crystal & symmetry & method & minimum first-shell coordination distance d$_{min}$ of Se [Å] & longest center-to-vertex distance in the Se coordination polyhedron [Å] \\
\hline
Sn3Se4 & C2/m & r²SCAN & 2.773 & 3.027 \\
Al$_{3}$GaSe$_{6}$ & Cm & HSE & 2.339 & 2.475 \\
Cd$_{2}$Zn$_{4}$S$_{2}$TeSe$_{3}$ & Cm & HSE & 2.456 & 2.685 \\
LuNbSe$_{4}$ & C2/c & r²SCAN & 2.440 & 2.972 \\
Pb6SSeTe4 & Cm & HSE & 3.022 & 3.249 \\
Ta$_{2}$Se$_{3}$ & P2$_{1}$/m & r²SCAN & 2.514 & 3.074 \\
TaPt$_{3}$Se$_{8}$ & C2/m & r2SCAN+D3(BJ) & 2.496 & 2.608 \\
Hg$_{5}$ZnS$_{4}$TeSe & Pm & r²SCAN & 2.441 & 2.690 \\
Ti2AsPSe8 & C2/m & r2SCAN+D3(BJ) & 2.483 & 2.609 \\
SiMnSe$_{4}$ & C2/m & rVV10 & 2.495 & 2.510 \\
Cd$_{4}$S$_{3}$Se & Pm & HSE & 2.632 & 2.659 \\
AsSbSeTe$_{2}$ & C2 & GGA-PBEsol & 2.423 & 2.686 \\
In$_{5}$GaSe$_{6}$ & Cm & HSE06+D3 & 2.461 & 2.656 \\
LaSc$_{3}$As$_{4}$Se$_{4}$ & Pm & HSE & 2.762 & 3.295 \\
Mo$_{2}$ReSSe$_{5}$ & Cm & r2SCAN+D3(BJ) & 2.507 & 2.544 \\
Pd$_{2}$SeS$_{3}$ & P2$_{1}$ & r2SCAN+rVV10 & 2.240 & 2.433 \\
Nb$_{2}$SeS & Cm & r²SCAN & 2.556 & 2.702 \\
PbGe3Se6 & Pm & r2SCAN+rVV10 & 2.456 & 3.542 \\
Nb$_{2}$SnReSe$_{8}$ & Cm & r2SCAN+rVV10 & 2.507 & 2.732 \\
Hf2VS2Se4 & Cm & r2SCAN+D3(BJ) & 2.530 & 2.713 \\
Hf4TeSe3 & C2 & r²SCAN & 2.702 & 2.777 \\
FrCsAu6Se4 & C2/m & HSE & 2.440 & 2.445 \\
C$_{4}$H$_{9}$PO$_{4}$Se & Pc & HSE06+D3 & 1.934 & 1.939 \\
Ge6SSe2Te3 & C2/m & r²SCAN & 2.801 & 2.870 \\
SnGe3S2TeSe & Cm & GGA-PBEsol & 2.623 & 3.020 \\
Ge$_{6}$Se$_{5}$Te & C2/m & r²SCAN & 2.560 & 3.255 \\
Cd$_{3}$HgSe$_{4}$ & Pm & r²SCAN & 2.657 & 2.684 \\
C$_{8}$H$_{20}$Cl$_{4}$Se$_{2}$Sn & P2$_{1}$/c & r2SCAN+D3(BJ) & 1.966 & 1.974 \\